Li2NaO9 [Imm2] was studied in DFT (LDA), where its heat of formation equals -0.98 eV/atom.